Simulation summary

O split-off from the MoO$_{2}$(acac)2 adsorbate, leaving MoO(acac)2* and O*, on Mo(321) precoated with 7.8 H per square nanometre, 1.67 nm² cell, acac: acetylacetonate by r²SCAN+rVV10//rev-vdW-DF2 (remark: the same calculation in rev-vdW-DF2 missed its lab check on clean surfaces' barriers; the barrier may be far too high, as the path may not begin at the reactant's lowest pose; no saddle was found on the path) => top of the proposed energy profile, referenced to the adsorbed reactant 1.08 eV, E$_{a}$,app along the proposed path (gas-phase reactant as reference) -6.08 eV